Simulation summary

cubic metallic silver (#225), S_i / LAK + defect scattering theory / residual resistivity per atomic percent in the dilute limit 9.29 μΩ cm per at.%
RhAl (Pm-3m), W on Al's site / r²SCAN + defect scattering theory (remark: not checked against measurements) / residual resistivity per atomic percent in the dilute limit 34.1 μΩ cm per at.%